DFT results

* C3H10Br3NSn (P21): HSE06 theoretical bandgap energy 3.2 eV
* SrCaO2 (R-3m): HSE06 theoretical bandgap energy 4.9 eV
* Hf2Pt (I4/mmm): r2SCAN theoretical bandgap energy 0.0 eV
* SnLa2SrN (P4/mmm): r²SCAN+rVV10 theoretical bandgap energy 0.0 eV
* LaBaLiCl6 (P-31c): HSE06 theoretical bandgap energy 6.6 eV
* PdPuI6 (C2/m): r²SCAN+rVV10 theoretical bandgap energy 0.5 eV
* HfCaO3 (R-3c): HSE06 theoretical bandgap energy 5.9 eV
* GaPd5 (C2/m): r2SCAN theoretical bandgap energy 0.0 eV
* Sr3Zn2O4Cl2 (I4/mmm): r2SCAN theoretical bandgap energy 0.9 eV
* FeCoGe2O6 (C2/c): r²SCAN+U theoretical bandgap energy 1.1 eV
* Y2TmNa3S6 (C2/m): HSE06 (remark: 4f levels left out) theoretical bandgap energy 3.3 eV
* IrRhHf2As2 (Pm): HSE06 theoretical bandgap energy 0.6 eV